Calculations on C54 TiGe₂ in Fddd, #70 (r²SCAN geometry, a < b < c setting) with r2SCAN + SOC yield a ballistic conductance per unit area across the (111) plane of 0.539 ×10¹⁵ S/m².
Calculations on rock-salt LuS (r²SCAN geometry) with r2SCAN + SOC yield a ballistic conductance per unit area across the (001) plane of 0.724 ×10¹⁵ S/m², a ballistic conductance per unit area across the (110) plane of 0.801 ×10¹⁵ S/m² and a ballistic conductance per unit area across the (111) plane of 0.832 ×10¹⁵ S/m².
Calculations on LuPt intermetallic in Pnma, #62 (structure optimized with r2SCAN, axes chosen so that a > c > b) with LAK yield a ballistic conductance per unit area across the (111) plane of 0.503 ×10¹⁵ S/m².
Calculations on delta-Ga in R-3m (r2SCAN structure) with LAK yield a ballistic conductance per unit area across the (0001) plane of 0.715 ×10¹⁵ S/m², a ballistic conductance per unit area across the (101̄0) plane of 0.626 ×10¹⁵ S/m², a ballistic conductance per unit area across the (112̄0) plane of 0.621 ×10¹⁵ S/m² and a ballistic conductance per unit area across the (101̄1) plane of 0.627 ×10¹⁵ S/m².
With r2SCAN, we obtain for LuCd₃ intermetallic in Cmcm, #63 (at the r2SCAN equilibrium geometry, lattice constants ordered c < a < b) a ballistic conductance per unit area across the (111) plane of 0.531 ×10¹⁵ S/m².
Calculations on Ca3Ir4Si4 in I-43m (r2SCAN structure) with r2SCAN yield a ballistic conductance per unit area across the (001) plane of 0.217 ×10¹⁵ S/m², a ballistic conductance per unit area across the (110) plane of 0.223 ×10¹⁵ S/m² and a ballistic conductance per unit area across the (111) plane of 0.230 ×10¹⁵ S/m².
With HSE06, we obtain for SrIn₃ intermetallic in P6₃/mmc, #194 (r²SCAN geometry) a ballistic conductance per unit area across the (0001) plane of 0.642 ×10¹⁵ S/m², a ballistic conductance per unit area across the (101̄0) plane of 0.443 ×10¹⁵ S/m², a ballistic conductance per unit area across the (112̄0) plane of 0.460 ×10¹⁵ S/m² and a ballistic conductance per unit area across the (101̄1) plane of 0.606 ×10¹⁵ S/m².
Calculations on NiAs-type BiPt with RPBE (remark: not checked against measurements) yield a ballistic conductance per unit area across the (0001) plane of 0.669 ×10¹⁵ S/m², a ballistic conductance per unit area across the (101̄0) plane of 0.783 ×10¹⁵ S/m², a ballistic conductance per unit area across the (112̄0) plane of 0.799 ×10¹⁵ S/m², a ballistic conductance per unit area across the (101̄1) plane of 0.742 ×10¹⁵ S/m² and a direction-averaged specific Sharvin conductance of 0.738 ×10¹⁵ S/m².
With r2SCAN, we obtain for Hf₅Sn₄ intermetallic in P6₃/mcm, #193 (r²SCAN geometry) a ballistic conductance per unit area across the (0001) plane of 0.430 ×10¹⁵ S/m², a ballistic conductance per unit area across the (101̄0) plane of 0.258 ×10¹⁵ S/m², a ballistic conductance per unit area across the (112̄0) plane of 0.262 ×10¹⁵ S/m² and a ballistic conductance per unit area across the (101̄1) plane of 0.384 ×10¹⁵ S/m².
With r2SCAN + SOC, we obtain for NiAs-type RhBi in P63/mmc (r2SCAN structure) (remark: the lattice has imaginary phonons at 295 K in one or more functionals) a ballistic conductance per unit area across the (0001) plane of 0.684 ×10¹⁵ S/m², a ballistic conductance per unit area across the (101̄0) plane of 0.804 ×10¹⁵ S/m², a ballistic conductance per unit area across the (112̄0) plane of 0.794 ×10¹⁵ S/m² and a ballistic conductance per unit area across the (101̄1) plane of 0.757 ×10¹⁵ S/m².
With r2SCAN, we obtain for the lithium cadmium germanide Li₂CdGe in Fm3̄m, #225 (r²SCAN geometry) (remark: the lattice has imaginary phonons at 295 K in one or more functionals) a ballistic conductance per unit area across the (001) plane of 0.584 ×10¹⁵ S/m², a ballistic conductance per unit area across the (110) plane of 0.642 ×10¹⁵ S/m² and a ballistic conductance per unit area across the (111) plane of 0.647 ×10¹⁵ S/m².
Calculations on Hg in P6/mmm (r2SCAN structure) with PBEsol (remark: the lattice has imaginary phonons at 295 K in one or more functionals) yield a ballistic conductance per unit area across the (0001) plane of 0.231 ×10¹⁵ S/m², a ballistic conductance per unit area across the (101̄0) plane of 0.290 ×10¹⁵ S/m², a ballistic conductance per unit area across the (112̄0) plane of 0.289 ×10¹⁵ S/m² and a ballistic conductance per unit area across the (101̄1) plane of 0.253 ×10¹⁵ S/m².
Calculations on the strontium nickel phosphide SrNi₅P₃ in Cmcm, #63 (r2SCAN-optimized geometry with lattice parameters a < c < b) with LAK yield a ballistic conductance per unit area across the (111) plane of 0.416 ×10¹⁵ S/m².
Calculations on SrPt2As2 in P4/nmm (r2SCAN structure) with r2SCAN yield a ballistic conductance per unit area across the (001) plane of 0.227 ×10¹⁵ S/m², a ballistic conductance per unit area across the (100) plane of 0.555 ×10¹⁵ S/m², a ballistic conductance per unit area across the (110) plane of 0.552 ×10¹⁵ S/m², a ballistic conductance per unit area across the (101) plane of 0.521 ×10¹⁵ S/m² and a ballistic conductance per unit area across the (111) plane of 0.538 ×10¹⁵ S/m².
With PBEsol, we obtain for LaRu4P12 in Im-3 (r2SCAN structure) a ballistic conductance per unit area across the (001) plane of 0.144 ×10¹⁵ S/m², a ballistic conductance per unit area across the (110) plane of 0.153 ×10¹⁵ S/m² and a ballistic conductance per unit area across the (111) plane of 0.158 ×10¹⁵ S/m².
With r2SCAN + SOC, we obtain for the calcium cadmium germanide CaCdGe in P6̄2m, #189 (r²SCAN geometry) (remark: its Fermi surface is small, so slight doping could change this greatly) a ballistic conductance per unit area across the (0001) plane of 0.0307 ×10¹⁵ S/m², a ballistic conductance per unit area across the (101̄0) plane of 0.0236 ×10¹⁵ S/m², a ballistic conductance per unit area across the (112̄0) plane of 0.0235 ×10¹⁵ S/m² and a ballistic conductance per unit area across the (101̄1) plane of 0.0293 ×10¹⁵ S/m².
Calculations on AuCu3-type Pb₃La (r²SCAN geometry) with r2SCAN yield a ballistic conductance per unit area across the (001) plane of 0.713 ×10¹⁵ S/m², a ballistic conductance per unit area across the (110) plane of 0.699 ×10¹⁵ S/m² and a ballistic conductance per unit area across the (111) plane of 0.693 ×10¹⁵ S/m².
Calculations on ZrNi₂Al₅ intermetallic in I4/mmm, #139 (r²SCAN geometry) with LAK yield a ballistic conductance per unit area across the (001) plane of 0.289 ×10¹⁵ S/m², a ballistic conductance per unit area across the (100) plane of 0.513 ×10¹⁵ S/m², a ballistic conductance per unit area across the (110) plane of 0.516 ×10¹⁵ S/m², a ballistic conductance per unit area across the (101) plane of 0.499 ×10¹⁵ S/m² and a ballistic conductance per unit area across the (111) plane of 0.509 ×10¹⁵ S/m².
Calculations on Al₈Mo₃ intermetallic in C2/m, #12 with LAK (remark: not checked against measurements; it has a gap in HSE06, so may be no metal) yield a ballistic conductance per unit area across the (111) plane of 0.0136 ×10¹⁵ S/m² and a direction-averaged specific Sharvin conductance of 0.0153 ×10¹⁵ S/m².
With RPBE, we obtain for Ta₃Be₂ intermetallic in P4/mbm, #127 (remark: not checked against measurements) a ballistic conductance per unit area across the (001) plane of 0.918 ×10¹⁵ S/m², a ballistic conductance per unit area across the (100) plane of 0.692 ×10¹⁵ S/m², a ballistic conductance per unit area across the (110) plane of 0.652 ×10¹⁵ S/m², a ballistic conductance per unit area across the (101) plane of 0.890 ×10¹⁵ S/m², a ballistic conductance per unit area across the (111) plane of 0.857 ×10¹⁵ S/m² and a direction-averaged specific Sharvin conductance of 0.773 ×10¹⁵ S/m².
Calculations on Mn5Si3-type Y₅Si₃ (r²SCAN geometry) with LAK yield a ballistic conductance per unit area across the (0001) plane of 0.197 ×10¹⁵ S/m², a ballistic conductance per unit area across the (101̄0) plane of 0.159 ×10¹⁵ S/m², a ballistic conductance per unit area across the (112̄0) plane of 0.159 ×10¹⁵ S/m² and a ballistic conductance per unit area across the (101̄1) plane of 0.191 ×10¹⁵ S/m².
Calculations on the lutetium cobalt carbide LuCoC₂ in Amm2, #38 (r²SCAN geometry, a < b < c setting) with HSE06 yield a ballistic conductance per unit area across the (001) plane of 0.182 ×10¹⁵ S/m², a ballistic conductance per unit area across the (100) plane of 0.301 ×10¹⁵ S/m², a ballistic conductance per unit area across the (010) plane of 0.209 ×10¹⁵ S/m², a ballistic conductance per unit area across the (110) plane of 0.273 ×10¹⁵ S/m², a ballistic conductance per unit area across the (101) plane of 0.284 ×10¹⁵ S/m² and a ballistic conductance per unit area across the (011) plane of 0.212 ×10¹⁵ S/m².
Calculations on hexagonal close-packed Pb (r²SCAN geometry) with r2SCAN yield a ballistic conductance per unit area across the (0001) plane of 0.902 ×10¹⁵ S/m², a ballistic conductance per unit area across the (101̄0) plane of 0.830 ×10¹⁵ S/m², a ballistic conductance per unit area across the (112̄0) plane of 0.803 ×10¹⁵ S/m² and a ballistic conductance per unit area across the (101̄1) plane of 0.883 ×10¹⁵ S/m².
Calculations on cubic AuCsCl₃ (r²SCAN geometry) with r2SCAN + SOC (remark: without dispersion, so weakly bound layers or chains may lie too far apart) yield a ballistic conductance per unit area across the (001) plane of 0.210 ×10¹⁵ S/m², a ballistic conductance per unit area across the (110) plane of 0.248 ×10¹⁵ S/m² and a ballistic conductance per unit area across the (111) plane of 0.259 ×10¹⁵ S/m².
With r2SCAN + SOC, we obtain for La₂Cu₂In intermetallic in P4/mbm, #127 (r²SCAN geometry) a ballistic conductance per unit area across the (001) plane of 0.462 ×10¹⁵ S/m², a ballistic conductance per unit area across the (100) plane of 0.353 ×10¹⁵ S/m², a ballistic conductance per unit area across the (110) plane of 0.344 ×10¹⁵ S/m², a ballistic conductance per unit area across the (101) plane of 0.461 ×10¹⁵ S/m² and a ballistic conductance per unit area across the (111) plane of 0.455 ×10¹⁵ S/m².
Calculations on the lithium barium magnesium germanide Li₂BaMg₂Ge₂ in R3̄m, #166 (r²SCAN geometry) with PBEsol yield a ballistic conductance per unit area across the (0001) plane of 0.0818 ×10¹⁵ S/m², a ballistic conductance per unit area across the (101̄0) plane of 0.0855 ×10¹⁵ S/m², a ballistic conductance per unit area across the (112̄0) plane of 0.0859 ×10¹⁵ S/m² and a ballistic conductance per unit area across the (101̄1) plane of 0.0855 ×10¹⁵ S/m².
With r2SCAN + SOC, we obtain for the zirconium aluminum carbide Zr₃Al₄C₆ in R3̄m, #166 (r²SCAN geometry) a ballistic conductance per unit area across the (0001) plane of 0.0727 ×10¹⁵ S/m², a ballistic conductance per unit area across the (101̄0) plane of 0.243 ×10¹⁵ S/m², a ballistic conductance per unit area across the (112̄0) plane of 0.248 ×10¹⁵ S/m² and a ballistic conductance per unit area across the (101̄1) plane of 0.242 ×10¹⁵ S/m².
Calculations on 3R-Ta₂CS₂ in R3̄m, #166 (r²SCAN geometry) with r2SCAN (remark: without dispersion, so weakly bound layers or chains may lie too far apart) yield a ballistic conductance per unit area across the (0001) plane of 0.0935 ×10¹⁵ S/m², a ballistic conductance per unit area across the (101̄0) plane of 0.475 ×10¹⁵ S/m², a ballistic conductance per unit area across the (112̄0) plane of 0.480 ×10¹⁵ S/m² and a ballistic conductance per unit area across the (101̄1) plane of 0.474 ×10¹⁵ S/m².
With HSE06, we obtain for SrTl intermetallic in Pm3̄m, #221 (r²SCAN geometry) a ballistic conductance per unit area across the (001) plane of 0.462 ×10¹⁵ S/m², a ballistic conductance per unit area across the (110) plane of 0.565 ×10¹⁵ S/m² and a ballistic conductance per unit area across the (111) plane of 0.618 ×10¹⁵ S/m².
With r2SCAN + SOC, we obtain for alpha-MoSi2 in I4/mmm (r2SCAN structure) a ballistic conductance per unit area across the (001) plane of 0.120 ×10¹⁵ S/m², a ballistic conductance per unit area across the (100) plane of 0.108 ×10¹⁵ S/m², a ballistic conductance per unit area across the (110) plane of 0.113 ×10¹⁵ S/m², a ballistic conductance per unit area across the (101) plane of 0.125 ×10¹⁵ S/m² and a ballistic conductance per unit area across the (111) plane of 0.121 ×10¹⁵ S/m².
Calculations on rammelsbergite (NiAs₂) in Pnnm, #58 (at the r2SCAN equilibrium geometry, lattice constants ordered c < a < b) with r2SCAN yield a ballistic conductance per unit area across the (001) plane of 0.471 ×10¹⁵ S/m², a ballistic conductance per unit area across the (100) plane of 0.416 ×10¹⁵ S/m², a ballistic conductance per unit area across the (010) plane of 0.428 ×10¹⁵ S/m², a ballistic conductance per unit area across the (110) plane of 0.426 ×10¹⁵ S/m², a ballistic conductance per unit area across the (101) plane of 0.483 ×10¹⁵ S/m² and a ballistic conductance per unit area across the (011) plane of 0.467 ×10¹⁵ S/m².
With PBEsol, we obtain for B19 IrW (remark: not checked against measurements) a ballistic conductance per unit area across the (111) plane of 1.05 ×10¹⁵ S/m² and a direction-averaged specific Sharvin conductance of 1.01 ×10¹⁵ S/m².